First-principles data

PBEsol, at 300 K with vibrations predicts that B$_{6}$Co$_{7}$Gd$_{3}$Ni$_{2}$ (Cmmm, no. 65) has a vibrationally corrected PBEsol equilibrium volume at 300 K of 10.77 Å³ per atom.
r²SCAN gives AgNaSb (F$\bar{4}$3m, no. 216) an E$_{f}$ of -0.2 eV/atom.
r²SCAN gives MoTc3Al2B4 (Amm2) an E$_{f}$ of -0.5 eV/atom.
PBEsol predicts that Y2TiAl3 (R-3m) has a crystal density of 4.16 g/cm^3 and a D(E$_{F}$) of 0.65 per eV per atom.
a calculation of effective masses (r2SCAN on HSE06's structure, without spin-orbit coupling) predicts that ilmenite-type O$_{3}$SiZn (R$\bar{3}$, no. 148) has an effective hole mass m$_{h}$* along the direction of smallest mass of 2.07 mₑ, an effective hole mass m$_{h}$* along the direction of largest mass of 4.92 mₑ, a splitting between the top two valence bands at the VBM of 0.16 eV, a minimum energy separation to the next conduction band for states near the CBM of 3.18 eV and a minimum VB1–VB2 splitting over states near the VBM of 0.00 eV.
r2SCAN+rVV10 gives Cl$_{6}$Sn$_{2}$Sr (P$\bar{6}$2m, no. 189) a crystal density of 4.07 g/cm^3, an E$_{hull}$ (compound itself excluded from the hull) of 38 meV atom⁻¹ and an E$_{coh}$ of 3.61 eV/atom.
r²SCAN predicts that N$_{4}$Ta$_{3}$ (Pm$\bar{3}$m, no. 221) has a volume per atom of 11 Å³ per atom.
r²SCAN predicts that AgLaMo$_{2}$O$_{8}$ (I$\bar{4}$, no. 82) has a magnetic moment per atom of 0.0 Bohr magnetons per atom.
r²SCAN gives CaP$_{4}$Rh$_{6}$ (P$\bar{6}$m2, no. 187) a crystal density of 8.37 g/cm^3, an E$_{coh}$ of 5.31 eV/atom and a D(E$_{F}$) of 0.474 per eV per atom.
r2SCAN+rVV10 with independent particles and HSE06's gap, at 589 nm gives Br$_{6}$Cd$_{2}$Hg (P$\bar{3}$1m, no. 162) a Δn at 589 nm (for hν < direct E$_{g}$) of 0.028 and an index of refraction at λ = 589 nm (if hν is below the direct bandgap) of 2.15.
PBEsol, quasi-harmonic to first order predicts that LaRhGeSi (Cmcm) has a direction-averaged linear CTE at 300 K from PBEsol of 9.1 ppm/°C, a PBEsol mean coefficient of linear thermal expansion (CLTE) between 300 and 1000 K of 9.7 ppm/°C and a PBEsol Grüneisen parameter γ at 300 K of 1.57.
r2SCAN+rVV10 gives Cu2MnHfS4 (Pm) a crystal density of 5.72 g/cm^3, an E$_{hull}$ (compound itself excluded from the hull) of 13 meV atom⁻¹ and an E$_{coh}$ of 4.87 eV/atom.
HSE06 gives WO2I2 (Imm2) a theoretical band gap of 0.6 eV.
r²SCAN predicts that Li$_{19}$Nb$_{3}$Rh$_{2}$Te$_{5}$ (P4mm, no. 99) (wavelength: 633, thickness: 10) has a minimum principal-axis plasma energy ħω_p,min of 0.00 eV, an intermediate principal plasma energy normalized to the largest of 1, a reflectance R at λ = 633 nm of 31 %, a localised surface plasmon Q factor (−ε$_{1}$/ε$_{2}$) for 633 nm light of 0.01, a lightness L* of 58 and an a* of 5.
r2SCAN+rVV10 gives F$_{6}$NaScTl$_{2}$ (Fm$\bar{3}$m, no. 225) (remark: without LO-TO splitting) an ω$_{max}$(Γ) of 519 1/cm.
r²SCAN predicts that BrH$_{2}$Se$_{2}$Y (P2$_{1}$/m, no. 11) has an electron density-of-states effective mass of 0.85 mₑ, an electron effective mass in the lightest direction of 0.43 mₑ, a largest principal value of the conduction-band effective mass tensor of 1.44 mₑ, an energy separation to the next conduction band at the CBM of 0.80 eV, a valence-band DOS effective mass of 1.78 mₑ and an effective hole mass m$_{h}$* along the direction of smallest mass of 0.36 mₑ.
PBEsol predicts that In$_{2}$LiMg (I4/mmm, no. 139) (wavelength: 250, thickness: 10) has a CIE b* of -1, a C* value in CIELAB colour space of 2, a solar absorptance of a flat surface of 19 %, a daylight transmittance at a film thickness of 10 nm of 25 %, a spectral bandwidth of optical hyperbolicity of 0.00 eV and a variation of reflectance R with polarisation at 250 nm of 6 points.
r2SCAN, for the best-conducting or the mean polarisation predicts that KNb$_{2}$O$_{5}$ (I4$_{1}$/amd, no. 141) has a lowest plasmon energy for the most conductive or the average polarisation of 1.55 eV.
r2SCAN, of the electrons alone, at long wavelengths gives CaLaN$_{2}$Na (P3m1, no. 156) an optical anisotropy Δn of 0.143 and a n of 2.526.
PBEsol gives CuP$_{2}$Zr$_{2}$ (P6$_{3}$/mmc, no. 194) (wavelength: 633, thickness: 10) a CIE b* of 0.00, a C* value in CIELAB colour space of 1, a solar absorptance of a flat surface of 43 %, a daylight transmittance at a film thickness of 10 nm of 25 %, a spectral bandwidth of optical hyperbolicity of 0.00 eV and a variation of reflectance R with polarisation at 633 nm of 3 points.
PBEsol predicts that LiPdF2 (R-3m) (compare: mixture) has a GGA-PBEsol atomic volume of 10.50 Å³ per atom and a PBEsol formation energy of -1.903 eV/atom.
r2SCAN+rVV10 predicts that CsNiTlAs2 (Cmcm) has a volume per atom of 28 Å³ per atom.
r2SCAN+rVV10 gives ClHY (R$\bar{3}$m, no. 166) a volume per atom of 18 Å³ per atom.
r²SCAN predicts that H$_{3}$Y (P6$_{3}$/mmc, no. 194) has an E$_{f}$ of -0.7 eV/atom. Experimentally, H3Y (P-3c1) has a formation enthalpy of -0.694 eV/atom (298.15 K).